Calculated properties

monoclinic Mg₄Pd₂Sn₅ (P2/m, #10) by r2SCAN → states at the Fermi level 0.37 per eV per atom
tetragonal ZrNiAu (I4mm, #107) by r2SCAN → interband ε2 (3 eV) 24, interband ε2 (5 eV) 8.7
monoclinic K₂Ni(C₄O₂S₂)₂·2H₂O (P2₁/c, #14) by r²SCAN+rVV10 shifted to the HSE06 gap → refractive index at 589 nm (at 38° from a) 1.64, refractive index at 589 nm (along b) 2.15, refractive index at 589 nm (at 39° from c) 2.42
CrP4 (C2/c) by r2SCAN → net moment 0.00 μB/atom